Simulation summary

HfZrO$_{4}$ (HZO) in Pc, complex formed by an oxygen-site vacancy and a substitutional yttrium impurity at the zirconium site, polar orthorhombic phase, Hf and Zr in alternate (001) planes, charge +2, spin 1/2, on the O site with 1 Hf and 2 Zr at a mean 2.11 Å, about C1 symmetry, nucleus: Hf with 7 O at 2.05 to 2.22 Å, 2.14 Å from the atom with the most spin by HSE (remark: the isotropic part lacks core polarization) → isotropic ¹⁷⁷Hf hyperfine coupling a -22.7 MHz, axial ¹⁷⁷Hf hyperfine coupling b (A∥ = a + 2b) 0.72 MHz
5-layer stack of H-MoTe2 in AbA BcB CaC BcB CaC stacking, stacking order: bottom → top, anions: uppercase by optB86b-vdW (remark: not checked against measurements) → valence band maximum relative to the vacuum above -4.989 eV, conduction band minimum relative to the vacuum above -4.154 eV
diamond (carbon), complex formed by tin on a lattice site and nitrogen on a lattice site, charge 0, spin 1/2, about Cs symmetry, nucleus: C with 4 C at 1.54 to 1.55 Å, 2.52 Å from the atom with the most spin, mean of 2 alike by DD-PBE0 on HSE06 geometries → isotropic ¹³C hyperfine coupling a 12.3 MHz, axial ¹³C hyperfine coupling b (A∥ = a + 2b) 1.22 MHz, net spin on the atom (in its Voronoi cell) 0.009 electrons
wurtzite AlN in P63mc, Hf on Al's site next to S on N's site, charge +1, spin 1/2, about Cs symmetry, nucleus: Al with 4 N at 1.86 to 1.96 Å, 2.83 Å from the atom with the most spin by r²SCAN on HSE06 geometries → quadrupole coupling eQVzz/h of ²⁷Al -5.32 MHz, net spin on the atom (in its Voronoi cell) 0.016 electrons
porous organosilicate glass (SiCOH) with two methyl groups to three Si (modelled as Si27C18O45H54), reaction Si-CH3 + H2S → Si-SH + CH4 of one molecule with one Si-CH3 bond, at one 1.84 Å bond picked as typical, with the attacked Si bonded to 3 O and 1 C, and the leaving C to 3 H and 1 Si at angles of 110°, 111° and 111° to the bond by rev-vdW-DF2 on r²SCAN+rVV10 geometries (remark: the same calculation in r2SCAN+rVV10 missed its lab check on reaction energies; the glass is a bond-switching model) → reaction energy (from the free gas and the empty glass, with the by-product removed to the gas, negative if favourable) -0.61 eV
hydroxylated wurtzite ZnO(0001) surface with 5.6 OH per nm² in bridge sites, surface Zn atom (bonded to 3 O, and to O of the adsorbate; 1.4 Å below the adsorbate-free surface's top heavy atom) beside intact adsorbed acetylacetone (enol), 0.92 nm⁻² coverage by HSE06 ΔSCF on r²SCAN+rVV10 geometries (remark: the slab has an unscreened polarization field; the slab's own field lowers the top's lines by roughly 0.2 eV against the substrate's; at best metastable, as a reacted form is lower; a bond of the surface opens) → core-level Zn 2p3/2 binding-energy shift (relative to the substrate's own line) 0.45 eV
Si solute at the Σ5(310)[001] STGB in bcc Ta, one impurity atom per 1.04 nm² by r²SCAN (remark: not checked against measurements; the host has moments that may be an artifact; the cut leaves faces that lie above the crystal's plain ones) → free-surface segregation energy from a substitutional site in bulk Ta (negative if bound) (solute at its most stable site on either fracture surface) -1.91 eV
monoclinic zirconia in P2$_{1}$/c, complex formed by a substitutional germanium impurity at the zirconium site and a substitutional fluorine impurity at the oxygen site, q = 0, S = 1/2, 3-fold coordinated O site with a mean Zr–O distance of 2.09 Å, approximate C1 symmetry by PBEsol on HSE06 geometries (remark: this charge is never the stable one) → net spin on all the F atoms 0.04 electrons, net spin on all the Ge atoms 0.42 electrons, net spin on all the O atoms 0.47 electrons, net spin on all the Zr atoms 0.07 electrons
wurtzite gallium nitride, complex formed by a substitutional lithium impurity at the gallium site and a substitutional arsenic impurity at the nitrogen site, charge +1, spin 1/2, about C1 symmetry, nucleus: Li with 3 N at 1.89 to 2.06 Å, 1 As at 2.32 Å and 3 Ga at 2.41 to 2.58 Å, part of the defect, 2.32 Å from the atom with the most spin by r²SCAN on HSE06 geometries (remark: a lower, rearranged state exists; the sign means little, as η is near 1) → quadrupole coupling eQVzz/h of ⁷Li 0.35 MHz
scandium-doped ZrO$_{2}$ in the polar Pca2_1 phase, Sc on 12.5% of cation sites with compensating V_O on 3.12% of O sites, coherently strained (001) film, 0% biaxial, disorder represented by one Zr$_{28}$Sc$_{4}$O$_{62}$ quasirandom cell, single ferroelectric domain, 1-axis long, 3-axis parallel to the fluorite-referenced polarization by LDA (remark: not checked against measurements; the polar phase is strongly distorted) → elastic constant C44 59 GPa, elastic constant C55 53 GPa, elastic constant C66 83 GPa
bare θ-TaN(0001), ending in Ta, surface Ta atom (bonded to 3 N, and to 2 C and 2 O of the adsorbate; 0.1 Å above the adsorbate-free surface's top heavy atom) beside reacted Mo(CO)6 (split into C5MoO5 (on Ta) and CO (on Ta)), 1.12 nm⁻² coverage by RPBE ΔSCF on r²SCAN+rVV10 geometries (remark: its lab check passed, but had no case like this; the surface is metastable, as it has a lower form; its calibration, in a metal, may not carry over; other products may be lower) → core-level Ta 4f7/2 binding energy (from the Fermi level, calibrated to one measured line) 23.17 eV
zinc-blende gallium arsenide in F$\bar{4}$3m, complex formed by a gallium-site vacancy and a substitutional zinc impurity at the gallium site, spin-polarized, total moment 1 μB at charge state -1 and 0 μB at charge state -2 by HSE (remark: the same atoms are lower as another defect; the spin is unsure; the pair isn't bound at some charges) → transition level above valence band (-1/-2) 0.51 eV, transition level below conduction band (-1/-2) 0.84 eV